Calculated properties

ThCoGe in P4/nmm, tetragonal / r²SCAN / E_form: -0.61 eV atom⁻¹
Eu3AsN in Pm-3m / r²SCAN / E_form: -1.18 eV atom⁻¹
CdCl2-type nickel chloride / r2SCAN+U / E_form: -1.04 eV atom⁻¹; vs lab value: formation enthalpy -305 kJ/mol (trigonal, 298 K)
Na7NbSiSe8 in P-4, tetragonal / r²SCAN / E_form: -1.11 eV atom⁻¹
ThTa2N4 in Pmm2 / r²SCAN / E_form: -1.40 eV atom⁻¹
Ca2SbSeI5 in C2/m, monoclinic / r2SCAN+rVV10 / E_form: -1.33 eV atom⁻¹
SrLaCuO4 in I4mm, tetragonal / GGA-PBE / E_form: -2.21 eV atom⁻¹
SnI2F2 in C2/m, monoclinic / r2SCAN+rVV10 / E_form: -1.56 eV atom⁻¹
Ti2TaO6 in P42/mnm / r²SCAN / E_form: -3.22 eV atom⁻¹
Sc3AlO3N2 in P3m1, trigonal / r²SCAN / E_form: -2.93 eV atom⁻¹
Li2S in Pnma / GGA-PBE / E_form: -1.30 eV atom⁻¹; vs lab value: Li2S (Fm-3m): formation enthalpy -441.4 kJ/mol (298.15 K)
CsCoFeO4 in I-4, tetragonal / r²SCAN / E_form: -1.52 eV atom⁻¹
CsRb2YF6 in R3, rhombohedral / r²SCAN / E_form: -3.57 eV atom⁻¹
Cu2UO4 in C2/m, monoclinic / r2SCAN+rVV10 / E_form: -2.03 eV atom⁻¹
Hf2ON2 in P-3m1, trigonal / r²SCAN / E_form: -2.33 eV atom⁻¹
CrVI2Br2 in C2/c, monoclinic / r2SCAN+U+rVV10 / E_form: -0.80 eV atom⁻¹
Fe(OH)2F in C2, monoclinic / r²SCAN / E_form: -1.56 eV atom⁻¹
niobium dioxide chloride (NbO2Cl) in Pnma, orthorhombic / r2SCAN+rVV10 / E_form: -2.52 eV atom⁻¹
CePt5Sb in R-3, rhombohedral / GGA-PBE / E_form: -0.70 eV atom⁻¹
BaNiO2 in P3121, trigonal / r2SCAN+U / E_form: -1.98 eV atom⁻¹
RbAlGe2O6 in Cmcm / r2SCAN+rVV10 / E_form: -2.28 eV atom⁻¹
V3Ga2B4 in P-3m1, trigonal / GGA-PBE / E_form: -0.58 eV atom⁻¹
TaS in R-3m / GGA-PBE / E_form: -0.82 eV atom⁻¹
MnF3 in Pm-3m / r2SCAN+U / E_form: -2.75 eV atom⁻¹; vs lab value: MnF3 (C2/c): formation enthalpy -256 kcal/mol (298 K, mass spectrometry and calorimetry)